{"formula": "TiIn₂H₆", "sg": "C2/m", "xc": "rVV10", "formation enthalpy [eV atom⁻¹]": 0.2}
{"formula": "AlPtRhTi", "sg": "I-4m2", "xc": "r2SCAN-L", "formation enthalpy [eV atom⁻¹]": -1.0}
{"formula": "AgScSrSe₃", "sg": "Cmcm", "xc": "HSE", "formation enthalpy [eV atom⁻¹]": -1.6}
{"formula": "La₂Ge₂Te", "sg": "R-3m", "xc": "LDA", "formation enthalpy [eV atom⁻¹]": -1.1}
{"formula": "Li₂NaO₃", "sg": "R32", "xc": "HSE", "formation enthalpy [eV atom⁻¹]": -1.2}
{"formula": "VTa₂TiC₃", "sg": "R3m", "xc": "HSE", "formation enthalpy [eV atom⁻¹]": -0.7}
{"formula": "Sn₂Zn₄AuCuCa₂", "sg": "Amm2", "xc": "HSE", "formation enthalpy [eV atom⁻¹]": -0.3}
{"formula": "YNb2B6", "sg": "P6/mmm", "xc": "optB86b-vdW", "formation enthalpy [eV atom⁻¹]": -0.7}
{"formula": "Zr2PtS4Se2", "sg": "P3m1", "xc": "SCAN", "remark": "doubtful: it includes the strain energy of another functional's geometry", "formation enthalpy [eV atom⁻¹]": -1.4}
{"formula": "Y₂Ba₂AsP", "sg": "Imma", "xc": "PET-OMAD-S (machine-learned potential)", "formation enthalpy [eV atom⁻¹]": -0.9}
{"formula": "Ni₂LuCaAs₂", "sg": "P-3m1", "xc": "GGA-PBEsol", "formation enthalpy [eV atom⁻¹]": -0.9}
{"formula": "ZnPtLa₂Si₂", "sg": "P-6m2", "xc": "AM05", "remark": "doubtful: it includes the strain energy of another functional's geometry", "formation enthalpy [eV atom⁻¹]": -0.9}
{"formula": "Al₈Zr₃Lu", "sg": "P3m1", "xc": "N12", "formation enthalpy [eV atom⁻¹]": -0.5}
{"formula": "Ga₂ScN₃", "sg": "Immm", "xc": "RPA@r2SCAN", "formation enthalpy [eV atom⁻¹]": -0.8}
{"formula": "In₂Al₂AsBi₃", "sg": "P3m1", "xc": "HSE", "remark": "doubtful: it includes the strain energy of another functional's geometry", "formation enthalpy [eV atom⁻¹]": -0.1}
{"formula": "TiSiO₄ (titanium orthosilicate)", "sg": "F-43m", "xc": "mBEEF", "formation enthalpy [eV atom⁻¹]": -3.2}